DFT results

Within r²SCAN, Na3V4O12 (space group P1) is found to have a bulk modulus of 61 GPa.